First-principles data

W (Im-3m), Ag on W's site at the ⟨100⟩ edge dislocation, Burgers vector ⟨100⟩, line along ⟨011⟩, glide plane (011), one defect per 8.9 Å of line by GGA-PBEsol => shortest interatomic distance to Ag in the bulk crystal 2.77 Å, Löwdin charge of Ag in the bulk 0.62 e